- ZrS3 (zirconium trisulfide) in P21/m, No. 11, [100] axis strained uniaxially by -1%: DFT (LDA) computed minimum direct band gap 0.965 eV [experimental value: unstrained ZrS3 (ZrSe3 type, P21/m): smallest direct gap 2.57 eV (single crystal, E perpendicular to b, optical absorption)]
- AlInSb2 in P-4m2, No. 115, -1% isotropic strain within the (001) plane: TPSSh computed minimum direct band gap 1.196 eV
- MoBiN3 in Cmcm, No. 63, -1% isotropic strain within the (001) plane: TASK computed minimum direct band gap 1.575 eV
- MgBr2 (magnesium bromide) in R-3m, No. 166: r²SCAN+D4+SOC computed minimum direct band gap 5.100 eV [experimental value: MgBr2 (P-3m1): band gap 8.2 eV]
- Si3GeSn2 in I-4m2, No. 119, +3% isotropic strain within the (001) plane: DFT-HSE06 computed minimum direct band gap 0.389 eV
- Al3As2Sb in I-4m2, No. 119, -4.5% (001) biaxial strain, out-of-plane dimension fixed: WC computed minimum direct band gap 1.207 eV
- HfPtSSe3 in P3m1: DFT (LDA) computed minimum direct band gap 0.934 eV
- YSeCl in F-43m: DFT-HSE06 computed minimum direct band gap 3.432 eV, median energy of optical transitions 6.878 eV
- YHBrI in R3m, No. 160: r²SCAN+D3(BJ) computed minimum direct band gap 3.795 eV
- RbSbTe2 in R3m, No. 160: DFT-HSE06 computed minimum direct band gap 1.655 eV, direction-averaged hole mass m_h (harmonic mean) 0.952 mₑ
- Al2InNAs2 in Imm2, No. 44, -1.5% isotropic strain within the (100) plane: DFT-HSE06 computed minimum direct band gap 1.025 eV, strain energy 5.373 meV per atom, average in-plane stress (σ_xx + σ_yy)/2 (tensile > 0) -2.945 GPa
- CuSr2O2I in R-3m, No. 166: DFT-r2SCAN computed minimum direct band gap 2.804 eV
- Al6ZnSiN8 in P-42m, No. 111, fixed ZnGa6SiN8 cell: DFT-HSE06 computed minimum direct band gap 3.990 eV
- CdAg2SiSe4 in I-42m, No. 121, +1% [001] uniaxial strain, lateral dimensions fixed: DFT-HSE06 computed minimum direct band gap 1.430 eV, strain energy 0.536 meV per atom, axial stress under uniaxial loading (tensile positive) 0.654 GPa
- Cu2HgSiS4 in Pc, +3% shear strain between [001] and [010]: DFT-PBEsol computed minimum direct band gap 0.676 eV
- Ge2STe in Cm, No. 8, +1% (001) biaxial strain, out-of-plane dimension fixed: WC computed minimum direct band gap 0.468 eV
- Pb4S2SeTe in P4mm, No. 99: DFT-HSE06 computed minimum direct band gap 0.925 eV
- AuCs2As in Cmcm, No. 63, +1.5% (001) biaxial strain, out-of-plane dimension fixed: DFT-PBEsol computed minimum direct band gap 0.892 eV
- CdKAs in P4/nmm, No. 129: r²SCANh computed minimum direct band gap 1.088 eV
- Mg2CaSb2 in P-3m1, No. 164, at a pressure of 4 GPa: GW (G0W0 from PBE) computed minimum direct band gap 2.072 eV
- Sr3BaS4 in P4/mmm, No. 123: DFT-r2SCAN computed minimum direct band gap 2.741 eV
- CaTiO3 (calcium titanate) in R3c, No. 161: evGW0@r²SCAN computed minimum direct band gap 5.147 eV [experimental value: CaTiO3 (orthorhombic perovskite, Pnma): smallest direct gap 3.5 eV (Gamma-Gamma, approximate)]
- OsTiTe in F-43m, No. 216: GW (G0W0 from r²SCAN) computed minimum direct band gap 0.747 eV
- Sc2O3 (scandium oxide) in C2/m, No. 12, fixed Ga2O3 cell: DFT (LDA) (remark: doubtful: a control may not isolate what it is meant to, or may not be quite as described) computed minimum direct band gap 3.001 eV [experimental value: unstrained Sc2O3 (Ia-3): band gap 6.0 eV (approximate)]
- SnZr2S6 in C2/m, No. 12, fixed Zr2TiS6 cell: DFT (LDA) (remark: doubtful: the gap is so narrow that the bands may be crossed or inverted) computed minimum direct band gap 0.382 eV
- B2NAs in P-4m2, at 2.5 GPa: DFT-HSE06 computed minimum direct band gap 0.892 eV
- ZnCdMg2Se2S2 in C2, No. 5: DFT-HSE06 computed minimum direct band gap 2.990 eV
- SnPb3STe3 in R3m, No. 160, +2% [0001] uniaxial strain, lateral dimensions fixed: r²SCAN+rVV10 computed minimum direct band gap 0.781 eV
- Cu2MgSiS4 in I-42m, No. 121: AK13 computed minimum direct band gap 2.867 eV [experimental value: Cu2MgSiS4 (orthorhombic, Pmn21): band gap 3.2 eV]
- AlGaB2N4 in R3m, No. 160, at a pressure of 6 GPa: r²SCAN-L computed minimum direct band gap 3.777 eV
- LiKS in P-6m2, No. 187: DSH computed minimum direct band gap 4.758 eV
- chalcopyrite copper gallium diselenide in I-42d, No. 122, at a pressure of 1 GPa: DFT-r2SCAN computed minimum direct band gap 0.628 eV [experimental value: CuGaSe2 (I-42d) at ambient pressure: band gap 1.64 eV]